Relaxed structures from a DFT study of interstitial H near the interface of SiO2 on GaN(1-100)

They can include metastable forms and reference structures, such as a clean host or a free molecule. Learned potentials proposed many of the starting structures, and made any amorphous part.

A periodic cell (Ga80H5N80O70Si35, charge +1), relaxed in r2SCAN:
270
Lattice="12.7344 0 0 0 10.3688 0 -0.7418 0.9081 25.2844" pbc="T T T"
Ga 5.332 3.063 0.297
N 10.928 4.726 0.413
N 4.712 4.88 0.528
Ga 10.951 2.765 0.6
Ga 1.392 7.985 0.6
Ga 10.949 7.958 0.63
N 10.819 9.915 0.617
N 1.411 9.97 0.622
Ga 1.338 2.772 0.659
N 7.747 4.649 0.672
N 1.427 4.718 0.652
Ga 7.766 8.089 0.665
Ga 4.558 8.076 0.827
N 4.578 10.037 0.861
N 7.668 10.072 0.889
Ga 7.863 2.756 1.037
H 3.604 2.352 1.227
Ga 12.487 0.223 1.513
Ga 9.382 5.413 1.543
Ga 12.511 5.425 1.481
N 12.498 2.175 1.595
Ga 3.023 5.416 1.561
N 9.352 7.354 1.613
N 12.55 7.37 1.593
Ga 2.906 0.18 1.734
Ga 9.345 0.209 1.728
N 9.471 2.155 1.732
Ga 6.229 5.505 1.667
N 2.947 7.371 1.662
N 6.199 7.431 1.67
N 2.792 2.121 1.779
N 6.15 2.264 1.827
Ga 6.119 0.312 1.851
N 12.517 4.777 3.347
Ga 12.513 2.817 3.436
N 2.997 4.791 3.411
N 9.358 4.788 3.403
Ga 12.535 8 3.433
N 12.514 9.964 3.382
Ga 9.387 2.837 3.548
N 6.169 4.835 3.479
Ga 2.945 7.984 3.511
Ga 6.172 8.026 3.532
Ga 9.359 7.983 3.472
N 2.949 9.938 3.533
N 9.342 9.941 3.523
Ga 2.955 2.849 3.557
Ga 6.128 2.893 3.611
N 6.141 9.976 3.606
Ga 1.362 5.415 4.338
Ga 1.338 0.233 4.397
Ga 10.956 0.221 4.397
N 1.348 2.191 4.403
N 7.765 2.207 4.429
N 10.962 2.179 4.423
Ga 4.56 5.448 4.404
Ga 7.784 5.439 4.4
Ga 10.958 5.422 4.354
N 1.357 7.361 4.413
N 4.557 7.388 4.419
N 7.771 7.381 4.418
N 10.959 7.369 4.389
Ga 4.528 0.241 4.473
Ga 7.764 0.246 4.462
N 4.537 2.199 4.455
Ga 1.356 2.827 6.243
N 1.37 4.782 6.185
N 4.563 4.791 6.23
N 7.766 4.788 6.226
N 10.939 4.783 6.196
Ga 10.956 8.005 6.244
N 1.36 9.961 6.226
N 10.945 9.958 6.228
Ga 4.552 2.838 6.287
Ga 7.764 2.834 6.274
Ga 10.94 2.828 6.256
Ga 1.371 8.007 6.26
Ga 4.548 8.015 6.275
Ga 7.761 8.014 6.268
N 4.542 9.965 6.279
N 7.755 9.966 6.273
Ga 2.954 5.426 7.143
N 2.95 2.187 7.15
N 6.163 2.194 7.162
N 9.351 2.191 7.182
N 12.514 2.183 7.167
Ga 6.168 5.427 7.157
Ga 9.359 5.42 7.162
Ga 12.521 5.42 7.152
N -0.199 7.371 7.204
N 2.955 7.377 7.199
N 6.151 7.376 7.166
N 9.365 7.371 7.157
Ga 2.943 10.601 7.176
Ga 6.148 10.605 7.173
Ga 9.359 10.603 7.169
Ga 12.521 10.597 7.175
Ga -0.228 2.828 8.997
Ga 2.958 2.829 8.98
Ga 6.164 2.835 9.001
Ga 9.339 2.828 9.031
N -0.221 4.784 8.988
N 2.953 4.786 8.969
N 6.17 4.788 8.989
N 9.352 4.778 8.996
Ga 6.141 8.01 9.015
Ga 9.369 8.011 8.997
N -0.211 9.956 8.998
N 2.952 9.961 8.996
N 6.142 9.96 8.987
N 9.349 9.966 8.992
Ga -0.181 8.008 9.067
Ga 2.954 8.017 9.066
N 1.366 2.168 9.865
N 4.564 2.177 9.867
N 10.928 2.192 9.947
Ga 1.368 5.446 9.914
Ga 4.557 5.433 9.881
Ga 7.767 5.4 9.942
N 7.763 7.352 9.862
Ga 1.374 10.572 9.948
Ga 4.547 10.586 9.918
Ga 7.734 10.618 9.885
Ga 10.941 10.601 9.922
N 7.738 2.204 9.955
Ga 10.929 5.405 9.956
N 4.548 7.383 9.981
N 10.95 7.359 9.953
N 1.399 7.39 10.081
Ga 1.372 2.86 11.646
Ga 4.55 2.836 11.671
N 1.357 4.823 11.72
N 4.559 4.794 11.68
Ga 7.769 8.026 11.652
N 10.942 9.944 11.732
N 4.527 9.95 11.734
N 7.718 9.971 11.679
Ga 7.709 2.826 11.824
Ga 10.936 2.84 11.789
N 7.784 4.768 11.798
N 10.905 4.787 11.803
Ga 10.954 7.996 11.78
N 1.38 9.923 11.766
Ga 4.57 8.016 11.853
Ga 1.408 8.004 12.026
N 2.947 2.218 12.524
N -0.169 2.137 12.62
N 6.246 7.325 12.613
Ga 9.32 10.575 12.605
N 6.086 2.131 12.727
N 9.333 2.139 12.651
Ga 2.98 5.404 12.658
Ga 6.143 5.37 12.658
N 9.317 7.412 12.653
Ga -0.208 10.538 12.703
Ga 6.13 10.537 12.676
Ga 2.955 10.607 12.728
Ga -0.218 5.36 12.758
Ga 9.341 5.432 12.812
N -0.247 7.313 12.911
N 3.095 7.359 13.109
H 9.361 2.415 13.636
Si 2.89 2.856 14.169
O 2.882 4.443 14.161
O 5.989 4.401 14.187
O 6.091 9.526 14.197
O 9.154 9.764 14.199
H 2.872 10.273 14.203
Si 0.032 2.752 14.253
Si 5.753 2.829 14.334
O -0.192 4.334 14.26
Si 6.368 7.953 14.264
Si 9.212 8.169 14.264
O -0.232 9.606 14.277
Si 12.145 8.066 14.519
O 9.479 5.019 14.583
O 1.504 2.29 14.787
O 4.269 2.344 14.826
Si 3.626 7.473 14.892
O 7.825 7.582 14.896
O 10.6 7.741 14.947
O 5.203 7.064 14.95
O 11.647 1.919 15.068
O 6.667 2.142 15.439
O 3.682 8.916 15.675
O 0.161 7.369 15.76
O 2.84 6.448 15.857
Si 9.366 4.71 16.157
O 7.901 4.14 16.501
Si 11.378 2.303 16.612
O 10.386 3.544 16.619
Si 7.284 2.701 16.818
O 8.277 1.487 17.121
O 9.618 5.885 17.238
O 0.051 2.744 17.265
Si 3.886 9.183 17.277
O 10.802 1.045 17.447
Si 0.087 7.604 17.374
Si 2.776 6.434 17.489
O 0.381 9.189 17.544
O 2.78 10.315 17.635
O 1.236 6.614 17.953
O 3.627 7.73 17.969
O 5.268 9.668 17.998
O 6.329 2.949 18.082
Si 9.365 1.069 18.195
O 3.409 5.115 18.175
O 11.469 7.324 18.193
Si 1.419 10.009 18.455
Si 10.116 6.548 18.616
Si 0.433 2.524 18.817
O 9.014 10.005 18.773
O 0.811 0.983 19.069
O 8.916 7.492 19.144
O 1.638 3.484 19.175
Si 3.112 4.03 19.349
O 9.386 2.208 19.353
O 4.157 2.81 19.363
Si 5.742 2.568 19.524
O 1.8 9.011 19.646
Si 5.603 9.867 19.597
O 11.93 2.941 19.748
Si 8.518 8.892 19.815
O 6.039 1.03 19.876
O 10.458 5.604 19.92
O 6.904 8.978 20.028
Si 10.59 2.379 20.425
O 4.273 9.587 20.515
O 6.376 3.451 20.747
O 3.2 4.671 20.826
Si 2.877 8.786 20.801
O 3.297 7.245 20.864
O 10.912 0.897 20.964
O 8.202 5.344 21.166
O 5.532 5.895 21.181
O 9.367 9.103 21.198
Si 9.804 5.079 21.311
O 10.098 3.492 21.487
Si 6.714 4.83 21.51
Si 3.929 5.929 21.475
O 11.975 8.936 21.818
Si 10.655 9.901 21.788
O 2 9.124 22.114
O 10.401 5.762 22.7
Si 0.531 9.226 22.791
O 3.591 5.868 23.077
O 6.708 4.74 23.155
O 0.207 10.799 23.162
O 10.36 10.432 23.287
O 8.124 1.013 23.832
O 8.341 6.654 23.929
O 2.536 11.141 23.863
O 5.337 11.147 23.898
Si 9.945 6.484 24.083
O 5.732 6.948 24.093
Si 6.962 5.929 24.218
O 0.575 8.352 24.153
Si 9.707 1.12 24.271
Si 1.012 1.218 24.282
Si 4.136 6.751 24.299
O 10.132 2.665 24.361
O 0.721 2.785 24.373
O 10.507 7.943 24.362
H 7.156 8.861 24.436
Si 3.902 1.26 24.518
O 3.717 2.867 24.537
O 3.541 8.207 24.488
Si 6.738 1.306 24.569
O 6.523 2.898 24.767
H 0.707 5.972 24.972

A periodic cell (Ga80H5N80O70Si35, charge +1), relaxed in r2SCAN:
270
Lattice="12.7344 0 0 0 10.3688 0 -0.7418 0.9081 25.2844" pbc="T T T"
N 10.895 4.708 0.411
Ga 1.293 7.964 0.527
Ga 10.901 2.739 0.585
Ga 1.365 2.868 0.642
N 1.392 4.821 0.649
N 4.593 4.918 0.619
Ga 10.916 7.949 0.648
N 10.848 9.902 0.644
N 1.411 9.983 0.568
N 7.72 4.624 0.685
Ga 4.664 8.007 0.749
Ga 7.772 8.041 0.69
Ga 4.668 2.984 0.761
N 4.642 9.982 0.822
Ga 7.749 2.715 0.943
N 7.694 10.009 0.903
Ga 12.504 0.254 1.503
Ga 9.343 5.372 1.543
Ga 12.456 5.424 1.483
H 3.121 1.509 1.604
N 12.524 2.206 1.563
Ga 2.975 5.53 1.588
N 9.347 7.321 1.63
N 12.528 7.372 1.594
Ga 9.347 0.223 1.727
N 9.412 2.166 1.724
N 2.997 2.512 1.662
Ga 6.206 5.441 1.66
N 6.205 7.376 1.694
N 2.931 7.547 1.662
Ga 2.942 9.891 1.676
Ga 6.15 0.291 1.844
N 6.111 2.229 1.823
N 12.502 4.788 3.349
Ga 12.511 2.829 3.417
N 9.35 4.783 3.414
N 2.972 4.878 3.433
Ga 12.525 8.019 3.432
N 12.531 9.983 3.369
Ga 9.376 2.831 3.524
N 6.161 4.809 3.49
Ga 6.176 8.017 3.536
Ga 9.354 7.98 3.474
N 2.961 9.938 3.543
N 9.352 9.937 3.524
Ga 2.97 2.923 3.55
Ga 6.156 2.863 3.61
Ga 2.947 7.95 3.603
N 6.147 9.964 3.607
Ga 10.96 0.229 4.391
Ga 1.345 0.262 4.379
N 1.368 2.219 4.371
N 4.533 2.216 4.45
N 7.777 2.194 4.443
N 10.967 2.185 4.408
Ga 1.332 5.43 4.36
Ga 4.571 5.446 4.42
Ga 7.777 5.429 4.401
Ga 10.942 5.425 4.355
N 1.332 7.375 4.432
N 4.571 7.385 4.444
N 7.769 7.374 4.425
N 10.96 7.375 4.39
Ga 7.776 0.236 4.463
Ga 4.546 0.261 4.464
Ga 1.361 2.836 6.233
Ga 10.941 2.833 6.244
N 1.363 4.79 6.195
N 4.561 4.795 6.242
N 7.763 4.789 6.232
N 10.937 4.789 6.199
Ga 10.955 8.011 6.245
N 1.366 9.982 6.211
N 10.952 9.965 6.223
Ga 4.556 2.843 6.288
Ga 7.769 2.836 6.278
Ga 1.363 8.027 6.277
Ga 4.556 8.027 6.295
Ga 7.763 8.014 6.272
N 4.545 9.977 6.271
N 7.759 9.965 6.277
N 2.95 2.197 7.146
Ga 2.951 5.435 7.147
N 6.165 2.197 7.163
N 9.358 2.194 7.181
N 12.519 2.192 7.156
Ga 6.169 5.429 7.165
Ga 9.358 5.423 7.164
Ga 12.515 5.427 7.159
N -0.203 7.379 7.211
N 2.953 7.389 7.201
N 6.154 7.379 7.176
N 9.367 7.374 7.16
Ga -0.21 10.607 7.169
Ga 2.947 10.613 7.173
Ga 6.153 10.61 7.173
Ga 9.364 10.607 7.168
Ga -0.226 2.834 8.991
Ga 2.959 2.837 8.978
Ga 6.167 2.84 9.002
Ga 9.343 2.833 9.03
N -0.222 4.79 8.992
N 2.953 4.794 8.971
N 6.171 4.792 8.995
N 9.353 4.783 8.998
Ga 6.145 8.016 9.023
Ga 9.372 8.015 8.999
N -0.206 9.963 8.993
N 2.954 9.968 8.992
N 6.144 9.965 8.987
N 9.354 9.97 8.992
Ga -0.182 8.016 9.072
Ga 2.955 8.024 9.071
N 1.368 2.174 9.861
N 4.564 2.183 9.865
N 10.933 2.197 9.944
Ga 4.558 5.439 9.884
Ga 7.77 5.404 9.946
Ga 1.368 5.453 9.917
N 7.766 7.356 9.865
Ga 1.377 10.579 9.947
Ga 4.549 10.592 9.917
Ga 7.738 10.622 9.884
Ga 10.945 10.607 9.921
N 7.741 2.209 9.954
Ga 10.929 5.41 9.96
N 4.55 7.388 9.983
N 10.952 7.364 9.956
N 1.399 7.397 10.082
Ga 1.375 2.865 11.644
Ga 4.55 2.842 11.67
N 1.359 4.827 11.72
N 4.56 4.799 11.681
Ga 7.774 8.031 11.655
N 10.947 9.949 11.731
N 4.53 9.955 11.732
N 7.721 9.976 11.678
Ga 7.712 2.831 11.823
Ga 10.94 2.845 11.787
N 7.786 4.772 11.8
N 10.906 4.791 11.805
Ga 10.957 8.001 11.783
N 1.384 9.928 11.764
Ga 4.573 8.021 11.856
Ga 1.411 8.009 12.029
N 2.949 2.221 12.521
N -0.165 2.142 12.615
N 9.336 2.144 12.649
N 6.249 7.33 12.614
Ga 9.324 10.58 12.604
N 6.088 2.136 12.721
Ga 2.981 5.408 12.661
Ga 6.145 5.375 12.66
N 9.321 7.417 12.656
Ga -0.204 10.542 12.703
Ga 6.133 10.542 12.674
Ga 2.959 10.611 12.728
Ga -0.216 5.364 12.76
Ga 9.342 5.436 12.816
N -0.244 7.317 12.911
N 3.098 7.364 13.111
H 9.364 2.42 13.633
Si 2.891 2.857 14.168
O 2.88 4.444 14.161
O 5.988 4.405 14.187
O 6.093 9.533 14.195
O 9.161 9.77 14.199
H 2.881 10.273 14.202
Si 0.033 2.754 14.25
Si 5.755 2.832 14.33
O -0.192 4.336 14.26
Si 6.372 7.96 14.265
Si 9.218 8.174 14.267
O -0.224 9.609 14.276
Si 12.151 8.068 14.521
O 9.474 5.024 14.586
O 1.505 2.29 14.785
O 4.271 2.346 14.823
Si 3.631 7.474 14.895
O 7.829 7.591 14.898
O 10.606 7.747 14.95
O 5.209 7.071 14.951
O 11.643 1.917 15.054
O 6.676 2.14 15.426
O 3.682 8.914 15.683
O 0.172 7.366 15.756
O 2.851 6.442 15.856
Si 9.365 4.708 16.161
O 7.904 4.13 16.505
Si 11.369 2.29 16.6
O 10.389 3.541 16.61
Si 7.275 2.695 16.815
O 8.252 1.47 17.134
O 9.614 5.882 17.242
O 0.043 2.711 17.259
Si 3.899 9.171 17.286
O 10.783 1.033 17.425
Si 0.102 7.59 17.373
Si 2.79 6.42 17.489
O 0.403 9.172 17.55
O 2.8 10.305 17.66
O 1.248 6.595 17.948
O 3.637 7.717 17.974
O 5.295 9.643 17.989
O 6.301 2.949 18.063
Si 9.36 1.08 18.198
O 3.424 5.1 18.171
O 11.482 7.306 18.187
Si 1.433 9.992 18.471
Si 10.122 6.548 18.616
Si 0.431 2.502 18.811
O 9.032 10.031 18.819
O 0.805 0.961 19.079
O 1.645 3.46 19.13
O 8.94 7.513 19.142
O 9.397 2.25 19.324
Si 3.108 4.015 19.34
O 4.156 2.798 19.381
Si 5.743 2.56 19.516
Si 5.633 9.854 19.588
O 1.818 8.991 19.659
O 11.942 2.939 19.753
Si 8.546 8.899 19.842
O 6.056 1.021 19.852
O 10.447 5.609 19.926
O 6.931 8.975 20.044
Si 10.583 2.405 20.418
O 4.306 9.563 20.499
O 6.389 3.434 20.732
O 3.145 4.66 20.816
Si 2.912 8.777 20.804
O 3.293 7.231 20.91
O 10.872 0.923 20.967
O 8.173 5.352 21.157
O 5.488 5.849 21.208
O 9.403 9.094 21.226
Si 9.773 5.091 21.311
O 10.087 3.508 21.485
Si 6.696 4.806 21.521
Si 3.889 5.888 21.505
O 12.046 8.995 21.748
Si 10.694 9.914 21.783
O 2.066 9.175 22.119
O 10.36 5.774 22.703
Si 0.58 9.289 22.741
O 3.508 5.792 23.097
O 0.306 10.868 23.114
O 6.698 4.703 23.154
O 10.523 10.412 23.313
O 8.209 11.073 23.824
O 2.622 0.87 23.864
O 8.284 6.633 23.947
O 5.419 11.097 23.898
Si 9.89 6.477 24.09
O 5.652 6.861 24.121
O 0.554 8.38 24.087
Si 6.912 5.876 24.233
Si 9.75 1.044 24.275
Si 1.091 1.283 24.251
Si 4.061 6.652 24.327
O 10.108 2.607 24.36
O 0.799 2.844 24.384
O 10.466 7.931 24.379
Si 6.858 1.197 24.543
Si 4.018 1.312 24.503
O 3.475 8.128 24.474
H 7.055 8.76 24.465
O 4.023 2.906 24.559
O 6.926 2.771 24.66
H 0.664 6.084 24.972

A periodic cell (Ga80H5N80O70Si35, net moment 1 μB), relaxed in r2SCAN:
270
Lattice="12.7344 0 0 0 10.3688 0 -0.7418 0.9081 25.2844" pbc="T T T"
N 10.893 4.706 0.396
Ga 10.906 2.74 0.582
N 4.553 4.937 0.6
Ga 7.83 7.944 0.609
Ga 10.95 7.943 0.637
Ga 1.369 8.068 0.596
N 10.861 9.899 0.625
N 1.475 10.057 0.586
Ga 1.377 2.809 0.677
Ga 4.501 3.012 0.723
N 7.704 4.636 0.685
N 1.384 4.761 0.654
Ga 4.48 8.034 0.758
N 7.78 9.941 0.836
N 4.624 10.015 0.808
Ga 7.742 2.723 0.937
Ga 12.526 0.248 1.497
Ga 9.354 5.352 1.546
Ga 12.474 5.431 1.471
N 12.501 2.195 1.569
Ga 2.932 5.504 1.6
Ga 6.167 5.468 1.648
N 9.362 7.301 1.614
N 12.549 7.386 1.582
Ga 9.383 0.222 1.723
Ga 2.984 0.31 1.693
N 9.396 2.162 1.718
N 2.979 2.261 1.659
N 2.896 7.439 1.662
N 6.166 7.468 1.665
H 5.736 1.503 1.825
N 6.053 2.465 1.817
Ga 6.218 9.959 1.807
N 12.504 4.791 3.342
Ga 12.508 2.83 3.418
N 2.966 4.819 3.424
N 9.352 4.772 3.412
Ga 12.53 8.013 3.426
N 12.531 9.976 3.365
Ga 9.376 2.825 3.525
Ga 2.962 2.867 3.498
N 6.154 4.867 3.496
Ga 2.93 8.04 3.504
Ga 9.359 7.973 3.463
N 9.352 9.931 3.513
N 2.972 9.996 3.486
Ga 6.158 7.915 3.613
N 6.16 9.907 3.647
Ga 6.144 2.926 3.664
Ga 1.345 5.434 4.347
Ga 10.97 0.224 4.387
Ga 1.351 0.256 4.375
N 1.359 2.21 4.371
N 4.539 2.212 4.448
N 7.764 2.197 4.436
N 10.961 2.179 4.409
Ga 4.523 5.444 4.419
Ga 7.792 5.42 4.41
Ga 10.95 5.421 4.352
N 1.355 7.386 4.409
N 4.513 7.384 4.438
N 7.79 7.359 4.437
N 10.957 7.371 4.384
Ga 7.786 0.239 4.461
Ga 4.536 0.258 4.458
Ga 1.361 2.838 6.221
Ga 10.941 2.831 6.242
N 1.363 4.793 6.192
N 4.555 4.792 6.244
N 7.763 4.781 6.239
N 10.936 4.786 6.199
Ga 10.957 8.008 6.239
N 1.369 9.975 6.21
N 10.951 9.961 6.222
Ga 4.548 2.84 6.286
Ga 7.768 2.83 6.283
Ga 1.368 8.019 6.257
Ga 4.537 8.024 6.29
Ga 7.767 8.015 6.282
N 4.546 9.974 6.268
N 7.762 9.967 6.276
N 2.946 2.194 7.147
Ga 2.946 5.433 7.149
N 6.161 2.195 7.166
N 9.358 2.191 7.185
N 12.52 2.19 7.156
Ga 6.163 5.427 7.16
Ga 9.36 5.419 7.165
Ga 12.517 5.426 7.154
N -0.2 7.378 7.205
N 2.948 7.385 7.209
N 6.148 7.379 7.169
N 9.37 7.371 7.166
Ga -0.206 10.604 7.163
Ga 2.945 10.61 7.169
Ga 6.151 10.608 7.17
Ga 9.368 10.605 7.168
Ga -0.226 2.833 8.987
Ga 2.957 2.835 8.974
Ga 6.164 2.839 9
Ga 9.342 2.832 9.029
N -0.223 4.789 8.995
N 2.951 4.792 8.978
N 6.168 4.792 8.997
N 9.352 4.781 9.004
Ga 6.141 8.014 9.017
Ga 9.373 8.014 9
N -0.206 9.962 8.994
N 2.954 9.968 8.995
N 6.144 9.963 8.989
N 9.353 9.969 8.996
Ga -0.181 8.014 9.064
Ga 2.951 8.023 9.07
N 1.367 2.173 9.865
N 4.563 2.182 9.868
N 10.932 2.196 9.947
Ga 4.555 5.439 9.883
Ga 7.767 5.404 9.943
Ga 1.366 5.453 9.917
N 7.764 7.356 9.868
Ga 1.376 10.578 9.944
Ga 4.548 10.591 9.915
Ga 7.737 10.622 9.883
Ga 10.946 10.606 9.918
N 7.74 2.208 9.958
Ga 10.93 5.41 9.959
N 4.548 7.388 9.988
N 10.953 7.363 9.959
N 1.398 7.396 10.089
Ga 1.374 2.867 11.642
Ga 4.549 2.844 11.667
N 1.357 4.829 11.726
N 4.559 4.801 11.686
Ga 7.772 8.031 11.654
N 4.529 9.957 11.736
N 7.72 9.976 11.682
N 10.946 9.95 11.734
Ga 7.711 2.832 11.82
Ga 10.938 2.846 11.785
N 7.784 4.774 11.804
N 10.905 4.793 11.811
Ga 10.957 8.002 11.781
N 1.383 9.93 11.768
Ga 4.571 8.022 11.855
Ga 1.41 8.009 12.025
N 2.947 2.225 12.526
N -0.166 2.143 12.619
N 6.249 7.332 12.622
Ga 9.323 10.581 12.602
N 6.086 2.138 12.726
N 9.335 2.146 12.652
Ga 2.98 5.412 12.661
Ga 6.144 5.376 12.66
N 9.32 7.419 12.661
Ga -0.205 10.543 12.703
Ga 6.131 10.543 12.674
Ga 2.958 10.613 12.727
Ga -0.217 5.366 12.76
Ga 9.34 5.438 12.813
N -0.246 7.319 12.92
N 3.101 7.366 13.124
H 9.363 2.422 13.636
Si 0.033 2.757 14.249
Si 2.891 2.861 14.169
O 2.88 4.448 14.166
O 5.988 4.408 14.193
O 6.094 9.537 14.201
O 9.164 9.774 14.202
H 2.882 10.283 14.204
Si 5.753 2.835 14.329
O -0.195 4.339 14.266
Si 6.373 7.964 14.268
Si 9.218 8.178 14.267
O -0.228 9.613 14.283
Si 12.149 8.072 14.523
O 9.465 5.024 14.59
O 1.504 2.296 14.791
O 4.27 2.353 14.83
Si 3.633 7.476 14.897
O 7.83 7.598 14.905
O 5.213 7.078 14.966
O 10.605 7.75 14.957
O 11.642 1.922 15.057
O 6.676 2.143 15.426
O 3.681 8.916 15.692
O 0.168 7.376 15.765
O 2.852 6.446 15.864
Si 9.359 4.71 16.162
O 7.9 4.132 16.52
Si 11.368 2.297 16.599
O 10.383 3.544 16.617
Si 7.272 2.694 16.815
O 8.251 1.47 17.135
O 9.611 5.887 17.241
O 0.041 2.724 17.258
Si 3.9 9.171 17.292
O 10.785 1.039 17.427
Si 0.1 7.595 17.381
Si 2.788 6.424 17.493
O 0.402 9.176 17.568
O 2.803 10.307 17.667
O 1.247 6.6 17.954
O 3.633 7.72 17.983
O 5.296 9.637 18.001
O 6.293 2.939 18.061
Si 9.36 1.078 18.196
O 3.423 5.104 18.174
O 11.481 7.304 18.197
Si 1.436 10.001 18.48
Si 10.119 6.544 18.619
Si 0.426 2.514 18.809
O 9.036 10.024 18.809
O 0.81 0.976 19.075
O 1.632 3.481 19.135
O 8.938 7.509 19.147
O 9.391 2.24 19.329
Si 3.105 4.015 19.34
O 4.138 2.785 19.361
Si 5.727 2.554 19.511
Si 5.634 9.848 19.599
O 11.932 2.947 19.745
O 1.818 9.012 19.677
Si 8.557 8.901 19.846
O 6.045 1.019 19.857
O 10.434 5.595 19.921
O 6.942 8.982 20.054
Si 10.584 2.396 20.417
O 4.313 9.549 20.514
O 6.36 3.436 20.725
O 3.163 4.647 20.819
Si 2.91 8.773 20.819
O 10.891 0.912 20.946
O 3.28 7.22 20.881
O 8.163 5.33 21.155
O 5.487 5.86 21.207
O 9.426 9.094 21.22
Si 9.766 5.079 21.312
O 10.083 3.495 21.484
Si 6.681 4.801 21.523
Si 3.885 5.892 21.502
O 12.072 8.995 21.764
Si 10.721 9.911 21.782
O 2.078 9.158 22.142
O 10.358 5.77 22.69
Si 0.594 9.304 22.777
O 3.49 5.812 23.086
O 0.338 10.895 23.098
O 6.668 4.679 23.152
O 10.551 10.427 23.302
O 2.649 0.941 23.847
O 8.23 11.083 23.773
O 8.27 6.59 23.914
O 5.441 11.094 23.877
Si 9.879 6.466 24.083
O 5.637 6.848 24.111
O 0.552 8.447 24.146
Si 1.102 1.316 24.249
Si 6.892 5.857 24.23
Si 9.766 1.05 24.265
O 10.102 2.615 24.349
Si 4.04 6.676 24.321
O 10.428 7.933 24.35
O 0.792 2.88 24.351
O 3.487 8.164 24.435
H 7.074 8.712 24.385
Si 6.884 1.189 24.507
Si 4.054 1.341 24.494
O 4.123 2.933 24.556
O 6.946 2.755 24.674
H 0.672 6.013 24.974
